crystal; space group; system; method; result
cesium magnesium manganese fluoride Cs2MgMnF6; P4/mmm; transition: Néel; r²SCAN+U fit to orders; "T_N^MF (total-energy mapping) 29 K; Curie-Weiss temperature from energy mapping -29 K; width of the magnon spectrum from mapping the energies of magnetic orders onto a spin model 3 meV; spin-wave velocity (total-energy mapping) 1.9 km s⁻¹"
BaRu2Sb2; I4/mmm; -; r2SCAN meta-GGA; enthalpy of formation -0.53 eV/atom